Calculated properties

Calculations on the gas-phase dissociative ionization e⁻ + SiPhCl3 → SiPhCl2 + Cl⁺ + 2 e⁻ with CCSD(T)//ωB97X-D3(BJ) (remark: not checked against measurements) yield a thermodynamic threshold (T = 0 K) of 17.64 eV.

With B2GP-PLYP-D3(BJ)//ωB97X-D3(BJ), we obtain for the gas-phase dissociative ionization e⁻ + Co(C2Me2)(CO)2(NO) → Co(C2Me2)(CO)(NO)⁺ + CO + 2 e⁻ (C2Me2: 2-butyne) (remark: not checked against measurements) a thermodynamic threshold (T = 0 K) of 8.18 eV.

Calculations on the gas-phase dissociative ionization e⁻ + BCl2(hfac) → BCl2⁺ + hfac + 2 e⁻ (hfac: hexafluoroacetylacetonato) with B2GP-PLYP-D3(BJ)//ωB97X-D3(BJ) (remark: not checked against measurements) yield a thermodynamic threshold (T = 0 K) of 12.88 eV.

With r2SCAN-D4//ωB97X-D3(BJ), we obtain for the gas-phase dissociative electron attachment e⁻ + MnCp(CO)2(PH3) → Mn(CO)2(PH3) + Cp⁻ (remark: not checked against measurements; the double hybrid and the other functionals disagree) a thermodynamic threshold (T = 0 K) of 3.01 eV.